First-principles data

Formula	Space group	Functional	m$_{e}$* [mₑ]
Ga4AlBAs6	P3m1	HSE	0.13